Computed values

rhombohedral TiTa5C3 (No. 146) by DFT (LDA) => DOS near E_F (about ±0.4 eV) 0.524 states/eV per atom
tetragonal Sr2Pt3Ga4Sn (No. 115), Ca-on-Sr substitution (Ca_{Sr}), substituted fraction x = 1/8 by HSE12s => DOS near E_F (about ±0.4 eV) 0.393 states/eV per atom
orthorhombic Ti2Ga (No. 63) by DFT-r2SCAN => DOS near E_F (about ±0.4 eV) 0.938 states/eV per atom
orthorhombic MgSnS2 (No. 47), neutral S-site vacancy (V_{S}) (next to 6 Mg), cell size N_atoms = 24 by DFT-PBEsol => DOS near E_F (about ±0.4 eV) 0.098 states/eV per atom
hexagonal Ti6CSb2 (No. 189), neutral Sb self-interstitial (Sb_{i}), cell size N_atoms = 27 by DFT-PBEsol => DOS near E_F (about ±0.4 eV) 0.744 states/eV per atom
hcp gold, Zn substitutional (Zn_{Au}), substituted fraction x = 1/36 by optB86b-vdW => DOS near E_F (about ±0.4 eV) 0.316 states/eV per atom
hexagonal ScZn2 (No. 194) by DFT-r2SCAN => DOS near E_F (about ±0.4 eV) 0.744 states/eV per atom
Zr6AuSn (Pm-3), Cd substituting for Sn, 1 in 4 by r²SCAN+D3(BJ) => DOS near E_F (about ±0.4 eV) 0.819 states/eV per atom
tetragonal Mg2Sc3Hf (No. 123) by r²SCAN+SOC => DOS near E_F (about ±0.4 eV) 0.976 states/eV per atom
trigonal BaCaCu2Si2 (No. 164), neutral Ca-site vacancy (V_{Ca}), cell size N_atoms = 24 by optB86b-vdW (remark: doubtful: the average over energy may be far from the value at the Fermi level itself, and can even change the other way) => DOS near E_F (about ±0.4 eV) 0.660 states/eV per atom
tetragonal Y2BiO2 (No. 139), N-on-O substitution (N_{O}), substituted fraction x = 1/10 by DFT-PBEsol (remark: doubtful) => DOS near E_F (about ±0.4 eV) 0.144 states/eV per atom
tetragonal Y5Ir2Sb (No. 140) by WC => DOS near E_F (about ±0.4 eV) 0.883 states/eV per atom
tetragonal V3Mo2Rh (No. 123), neutral Mo-site vacancy (v_{Mo}), cell size N_atoms = 24 by DFT-r2SCAN => DOS near E_F (about ±0.4 eV) 0.917 states/eV per atom
monoclinic Ca3Mg2Al7 (No. 12) by DFT-HSE06 => DOS near E_F (about ±0.4 eV) 0.360 states/eV per atom
tetragonal Co2AlGe (No. 123), neutral Ge-site vacancy (V_{Ge}), cell size N_atoms = 32 by DFT-r2SCAN => DOS near E_F (about ±0.4 eV) 0.454 states/eV per atom
A15 Ta3Au by vdW-DF2 => DOS near E_F (about ±0.4 eV) 1.126 states/eV per atom